Simulation summary

Crystal	Space group	System	Method	Remark	Result
ordered AlP0.75Sb0.25	P1	Ga_Al (site 1 of 4), substituted fraction x = 1/16	GGA-PBEsol	-	calculated widest gap near the Fermi level 0.589 eV; calculated gap between filled and empty levels 0.589 eV
Ge2SbScSe5	P3m1	-	rev-vdW-DF2	-	lattice constant a 3.961 Å; lattice constant c 15.98 Å; density 5.406 g/cm³; mean distance to the nearest neighbour 2.745 Å; mean spacing of the layers 15.98 Å
ordered Cd0.6Zn0.4Se0.8Te0.2 (010)	Cm	8.6 Å thin film	PET-MAD-S 1.6 (machine-learned potential)	-	surface energy 0.35 J/m²
L10 PdHg	-	In_Hg, substituted fraction x = 1/16	GGA-PBE	doubtful	substitution energy -0.65 eV